Calculated properties

Calculations on Sn3Se2S2 (space group C2/m) with r²SCAN+rVV10 yield a band-gap shift per unit pressure of -37.7 meV/GPa, a calculated band gap volume deformation potential of 0.78 eV, a calculated derivative of the smallest direct gap with respect to ln V of -0.01 eV and an incompressibility K of 20.8 GPa.
With r²SCAN+U, we obtain for ZnFe5O8 (space group No. 119) a band-gap shift per unit pressure of -20.5 meV/GPa, a calculated band gap volume deformation potential of 3.71 eV, a calculated derivative of the smallest direct gap with respect to ln V of 2.33 eV, a slope of ln(magnetic moment) vs. ln(volume) of 0.08 and an incompressibility K of 181 GPa.
Calculations on K3YV2O8 (space group No. 164) with r2SCAN yield a band-gap shift per unit pressure of 8.8 meV/GPa, a calculated band gap volume deformation potential of -0.42 eV, a calculated derivative of the smallest direct gap with respect to ln V of -0.41 eV and an incompressibility K of 48.3 GPa.
With r2SCAN, we obtain for Gd4Ga2O9 (space group P21/c) a band-gap shift per unit pressure of 28.8 meV/GPa, a calculated band gap volume deformation potential of -3.37 eV, a calculated derivative of the smallest direct gap with respect to ln V of -3.37 eV, a slope of ln(magnetic moment) vs. ln(volume) of 0.01 and an incompressibility K of 117 GPa.
With r2SCAN, we obtain for Ga3AlO6 (space group P-1) a band-gap shift per unit pressure of 42.8 meV/GPa, a calculated band gap volume deformation potential of -8.01 eV, a calculated derivative of the smallest direct gap with respect to ln V of -7.88 eV and an incompressibility K of 187 GPa.
Calculations on VIrP (space group Pnma) with r2SCAN yield a band-gap shift per unit pressure of -2.4 meV/GPa, a calculated band gap volume deformation potential of 0.53 eV, a calculated derivative of the smallest direct gap with respect to ln V of 1.07 eV, a slope of ln(magnetic moment) vs. ln(volume) of 1.72 and an incompressibility K of 221 GPa.
Calculations on Ti6Ga2O (space group Fm-3m) with r2SCAN yield a band-gap shift per unit pressure of -2.5 meV/GPa, a calculated band gap volume deformation potential of 0.37 eV, a calculated derivative of the smallest direct gap with respect to ln V of 0.28 eV and an incompressibility K of 146 GPa.
With r²SCAN+U, we obtain for Sr2TaMoO6 (space group No. 87) a band-gap shift per unit pressure of -14.8 meV/GPa, a calculated band gap volume deformation potential of 2.50 eV, a calculated derivative of the smallest direct gap with respect to ln V of 1.74 eV, a slope of ln(magnetic moment) vs. ln(volume) of 0.21 and an incompressibility K of 169 GPa.